{"formula": "N* on Si-terminated TaSi2(10-12)", "case": "most favorable site of the most weakly adsorbed atom at a surface coverage of 4.9 N atoms per nm² (5 per supercell), the rest left on the surface", "xc": "rev-vdW-DF2", "height of N above the clean surface's top atoms [Å]": 0.38, "distance from N to the nearest Si [Å]": 1.71, "distance from N to the nearest Ta [Å]": 2.08, "distance from N to the nearest other N of the layer [Å]": 4.62, "Bader charge of N [e]": -1.70}
{"formula": "N/Ru(10-11)", "case": "most favorable site of the most weakly adsorbed atom at a surface coverage of 4.5 N atoms per nm² (3 per supercell), the rest left on the surface", "xc": "rev-vdW-DF2", "height of N above the clean surface's top atoms [Å]": 1.14, "distance from N to the nearest Ru [Å]": 1.93, "distance from N to the nearest other N of the layer [Å]": 3.59, "Bader charge of N [e]": -0.80}
{"formula": "the transition state for diffusion of N into the Sc-terminated ScSi(010) surface", "case": "axes c < a < b, the most weakly bound atom of an adsorbed layer of 5.2 N atoms/nm² (3 per cell), with the others left on the surface, between its most stable site on the surface and that up to 2.15 Å deep", "xc": "rev-vdW-DF2", "height of N above the clean surface's top atoms [Å]": -0.85, "distance from N to the nearest Si [Å]": 1.73, "distance from N to the nearest Sc [Å]": 2.04, "distance from N to the nearest other N of the layer [Å]": 2.69, "Bader charge of N [e]": -1.88}